Sc4Pd2Ag (space group R-3m), (0001) surface, 14.8 Å film; MGGAC; electron work function 2.78 eV
Ca₂RuZn₆ (space group P-3m1), (0001) face, 5.8 Å film; r2SCAN+SOC; electron work function 3.85 eV